monoclinic Y2Si3O3N4 [P21], H at an interstitial site (H_{i}) by the study of a defect in DD-RSH-CAM (with r2SCAN+rVV10's lattice and size correction) -> DD-RSH-CAM donor ionization energy of interstitial hydrogen (level below EC) 1.99 eV, defect acceptor level above the VBM (DD-RSH-CAM) 3.64 eV, deepest defect level from the nearest band edge (DD-RSH-CAM) 1.99 eV, formation energy of interstitial H⁺ with the Fermi level at the valence band maximum (DD-RSH-CAM, H2 gas reference) -1.89 eV
tetragonal CsLi2PSe4 [I-42m], H at an interstitial site (H_{i}) by the study of a defect in DD-RSH-CAM (on r2SCAN+rVV10's structures) -> DD-RSH-CAM donor ionization energy of interstitial hydrogen (level below EC) 1.11 eV, defect acceptor level above the VBM (DD-RSH-CAM) 2.26 eV, deepest defect level from the nearest band edge (DD-RSH-CAM) 1.11 eV